With r²SCAN, we obtain for intermetallic La<sub>2</sub>MgIn<sub>3</sub> [Fmmm] an intraband plasma frequency of 2.57 eV, an rms band velocity at the Fermi level of 3.50 ×10⁵ m/s, a product of electrical resistivity ρ and carrier mean free path λ of 29.3 ×10⁻¹⁶ Ω m², a plasma frequency along the direction where it is lowest of 2.21 eV, a maximum plasma frequency of 2.79 eV and a ρλ product along the best axis of 25.7 ×10⁻¹⁶ Ω m².